Computed values

[transition-state theory on HSE06-D3(BJ)//r²SCAN+rVV10 with a ωB97M-V cluster correction] otherwise Cl-terminated Si(001)-(2×1), reaction Si3H8(g) → Si2H5* + SiH3* (dissociative adsorption) at the two atoms of one dimer (bare Si and bare Si), 2.36 nm² surface cell (remark: r2SCAN+rVV10 missed its lab check on barriers): log10 reaction rate (s⁻¹ per free site, from the gas, 1 Torr, 400 °C) = 2.5, log10 reaction rate (s⁻¹ per free site, from the gas, 1 Torr, 600 °C) = 1.9, log10 reaction rate (s⁻¹ per free site, from the gas, 1 Torr, 800 °C) = 1.5, log10 reaction rate (s⁻¹ per free site, from the gas, 1 Torr, 1000 °C) = 1.3, common logarithm of the rate coefficient in s⁻¹ for reaction from the adsorbed state at T = 400 °C = 8.7, common logarithm of the rate coefficient in s⁻¹ for reaction from the adsorbed state at T = 600 °C = 9.4
[transition-state theory on RPBE//r²SCAN+rVV10] amorphous SiO2 with a surface OH concentration of 4.1 × 10¹⁴ cm⁻², etch step (*O)3Si(OH) + H3PO4(g) → (*O)2Si(OH)(OPO(OH)2) + *OH (H3PO4 breaking the Si-O back bond), Si center with Si-O distances of 1.59, 1.62, 1.64 and 1.65 Å before reaction, 1.65 Å bond cleaved, 1.45 nm² simulation cell (remark: r2SCAN+rVV10 missed its lab check on barriers; a higher saddle may lie on the way; one patch of a glass that a learned potential made; one site of one small amorphous model; the surface is metastable, as it has a lower form): log10 reaction rate (s⁻¹ per free site, from gas, 1 Torr, 250 °C) = -7.1, log10 reaction rate (s⁻¹ per free site, from gas, 1 Torr, 600 °C) = -4.4, common logarithm of the rate coefficient in s⁻¹ for crossing the barrier from the adsorbed state at 25 °C = -3.0, common logarithm of the rate coefficient in s⁻¹ for crossing the barrier from the adsorbed state at 250 °C = 3.7, common logarithm of the rate coefficient in s⁻¹ for crossing the barrier from the adsorbed state at 600 °C = 7.3